a short-circuited Mo(110)/Hf₀.₅Zr₀.₅O₂(001)/Mo(110) capacitor with a polar Pca2_1 film (8 cation planes thick, ordered alloy, bcc Mo strained to fit the film, abrupt single-domain model, polarization counted from cubic fluorite, with 1/2 O added for each outermost cation at its top interface, at the top electrode) was studied in RPBE on r2SCAN+rVV10 geometries (remark: the same calculation in r2SCAN+rVV10 missed its lab check; includes any change in the interface's bonding), where its Δφ_Bn on switching P from pointing toward the electrode to pointing away from it equals -0.09 eV.